Simulation summary

## the reaction SiHCH2CHCH2* → SiCH2CHCH2* + H* on Co/Si-terminated CoSi2(110)
optB88-vdW//rev-vdW-DF2 results
remark: the same calculation in rev-vdW-DF2 missed its lab check; the surface itself rearranges; the saddle has no imaginary mode on a rigid slab
reaction barrier measured from the adsorbed reactant: 0.95 eV

## amorphous phase of In-Ga-Zn-O with 2:1:2 cation stoichiometry, In atom (bonded to 6 O; 3.89 Å from the defect) at an O vacancy holding one H (charge -1; as H on metal; the missing O was bonded to 3 In; nearest metals In at 2.1 Å, In at 2.1 Å, In at 2.2 Å, Ga at 3.3 Å and In at 3.3 Å)
r2SCAN results
remark: not checked against measurements; a learned potential made the glass; metals trap two of the electrons, and in HSE06 such forms are almost never as stable as charge +1; without the cell's charged background, about 0.2 eV higher per unit of positive charge; with the core hole its sign may differ
initial-state In 1s core-level binding energy shift relative to the In average in the defect-free film: -0.32 eV
defect-induced initial-state shift in the In 1s binding energy of the same atom: -0.14 eV